First-principles data

BEEF-vdW run on Au2BaS2Se2Sn (C2, #5) finished: mean atomic volume = 29.9 Å^3/atom
r2SCAN run on CdClIO2PbSr (Cm, #8) finished: me* = 0.80 m0
r2SCAN run on Cs2LaAgI6 (P-3m1) finished: mean atomic volume = 46.0 Å^3/atom
PBEsol run on cobalt monosilicide (Pnma, #62), under biaxial strain of +2.4% in the (001) plane finished: density of states N(E) averaged over approximately EF ± 0.2 eV = 0.735 states/eV per atom, energy difference ΔE with respect to the unstrained lattice = 13.74 meV atom⁻¹, average of the two in-plane principal stresses (tension taken as positive) = 7.733 GPa